With r²SCAN, we obtain for Pb on Ga's site in β-Ga2O3 (space group C2/m) (charge +1, on the Ga site with 6 O at 1.94 to 2.07 Å) (remark: such values missed their lab check, which had only other elements) an initial-state Ga 2p binding-energy shift from the perfect crystal (mean over 2 atoms 3.1 Å from the defect's centre) of 0.43 eV, an initial-state Ga 2p binding-energy shift from the perfect crystal (mean over 2 atoms 3.2 Å from the defect's centre) of 0.44 eV, an initial-state Ga 2p binding-energy shift from the perfect crystal (mean over 2 atoms 3.4 Å from the defect's centre, the lower in value of 2 sorts there) of 0.39 eV and an initial-state Ga 2p binding-energy shift from the perfect crystal (mean over 2 atoms 3.4 Å from the defect's centre, the higher in value of 2 sorts there) of 0.46 eV.
With r²SCAN, we obtain for silicon-doped P6₃mc GaN with 2.08% substitution on the nitrogen sublattice (9.2×10²⁰ dopant atoms/cm³) (periodic neutral impurities, r2SCAN lattice of the undoped host) (remark: not checked against measurements) a mean linear lattice strain if the cell were freed of 0.517 %, a lattice strain along c if the cell were freed of 0.696 %, a lattice strain perpendicular to c if the cell were freed of 0.427 %, a linear lattice strain per dopant density of 5.64 Å³ and a calculated change in the band gap from the dopants' lattice strain alone of -0.113 eV.
With ωB97M-V//r²SCAN+rVV10, we obtain for an inhibitor layer of (diethylamino)trimethylsilane (bound by SiMe3(NEt2) + H* → SiC3H9* + C4H11N) on amorphous Al₂O₃ with 7.2 OH per 100 Å² of surface (surface cell area 1.11 nm²) (remark: r2SCAN+rVV10 missed its lab check on layers' densities and losses; one patch of a glass that a learned potential made; the slab has a lower form; this layer may not form) a saturation coverage (until sites run out or further molecules gain over 0.5 eV less than the first) of 2.7 molecules per nm².
Calculations on MoO2Br2 adsorbed on a full inhibitor layer of acetic acid (bound by AcOH → C2H3O* + O* + ½ H2; 3.9 per nm²) on clean (110) facet of Mo (surface cell area 1.54 nm²) with transition-state theory on rev-vdW-DF2//r²SCAN+rVV10 (remark: not checked against measurements; with estimated vibrations) yield a Arrhenius activation energy of molecular desorption (400 °C) of 1.60 eV, a log10 of the rate constant of molecular desorption in s⁻¹ (250 °C) of 2.7, a log10 of the rate constant of molecular desorption in s⁻¹ (400 °C) of 6.2 and a log10 of the rate constant of molecular desorption in s⁻¹ (550 °C) of 8.4.